## orthorhombic ordered CdS₀.₅Se₀.₅ (space group Pmn2₁)
HSE06 hybrid DFT results
calculated smallest direct gap: 1.809 eV

## hexagonal ordered Ti₀.₅Zr₀.₅N (space group P-6m2), in the HfZrN₂ lattice
WC results
density of electronic states g(E) within roughly 0.2 eV on either side of the Fermi level: 0.315 states/eV per atom
average band velocity magnitude at EF: 3.819 10⁵ m/s